| Crystal | Symmetry | System | Functional | Remark | Result |
|---|---|---|---|---|---|
| triclinic Zn4SeS3F4 | P1 | - | DFT-PBEsol | - | computed smallest direct gap 2.010 eV |
| trigonal AgLaMgP2 | P3m1 | at the lattice parameters of MgLaAuP2 | DFT (r2SCAN) | - | lowest optical phonon at the zone centre (negative if imaginary) 90.84 cm⁻¹ |
| monoclinic Hg3K6O | C2/m | - | DFT-PBEsol | - | density of states within about 0.2 eV of the Fermi level 0.526 states/eV per atom |
| HgAlPSe | R3m | - | hybrid DFT (HSE06) | - | computed smallest direct gap 1.380 eV |
| rhombohedral Cd2YSbO6 | R3 | - | evGW0@r2SCAN | - | computed band gap 3.87 eV |
| rhombohedral MgBaTe2 | R-3m | - | MGGAC | - | computed band gap 2.16 eV |
| Fe4HfSi3 | P4/mmm | - | HISS | doubtful | computed band gap 1.04 eV |
| WNi3 | Pm-3m | - | MACE-MPA-0 (machine-learned potential) | - | shear modulus (Hill average) 63.51 GPa; Young's modulus (Hill average) 173.3 GPa; elastic constant C11 271.2 GPa; elastic constant C12 183.1 GPa; elastic constant C44 81.14 GPa; Poisson's ratio (Hill average) 0.364 |
| triclinic ordered AlI0.5Cl0.5Br2 | P1 | - | r2SCAN+D3(BJ) | without LO-TO splitting | top optical phonon 382 cm⁻¹ |
| cubic AlAu | P2_13 | - | HSE12s+SOC | without LO-TO splitting | top optical phonon 269 cm⁻¹ |
| monoclinic HfSe2IBr | C2 | - | HSE06+D3(BJ) | - | volume 28.2 Å³ per atom |
| triclinic AlTlZnSe2STe | P1 | - | hybrid DFT (HSE06) | - | energy of formation -0.64 eV per atom |